diamond cubic Si in Fd-3m, Ba on Si's site, charge +1, 1 unpaired electron, Ba relaxed off the site / HSE06 (remark: from a small supercell, whose images affect the defect strongly) / shortest Ba–Si distance among the neighbors of Ba and of its initial site 3.00 Å / Ba–Si distance for the 2nd nearest Si atom among the neighbors of Ba and of its initial site 3.01 Å / Ba–Si distance for the 3rd nearest Si atom among the neighbors of Ba and of its initial site 3.10 Å / distance r(Ba–Si) to the 4th nearest Si (counting atoms neighbouring Ba or its site before relaxation) 3.12 Å / interatomic distance between Ba and the 5th through 6th closest of the silicon atoms adjacent to it or to its unrelaxed position 3.24 Å